Computed values

[HSE06] Hf1 I1 N1 (Pmmn): computed smallest valence-to-conduction band separation at the same k-point = 2.63 eV
[r²SCAN+rVV10] O3 Ra1 S2 Si2 (Cmc21): volume = 21.6 Å3/atom
[GGA-PBE] Ag1 Br1 Cl4 (C2/c): heat of formation = -0.16 eV/atom
[r²SCAN+D4] Bi2Al5Se8Br5 (P3m1): density ρ = 4.62 g/cm³, decomposition energy (negative if stable) = 32 meV per atom